{"compound": "orthorhombic-II zirconium(IV) oxide", "experiment": "ZrO2 (monoclinic, P21/c): formation enthalpy = -261.5 kcal/mol (298 K)", "method": "TM", "E_form [eV/atom]": -3.52}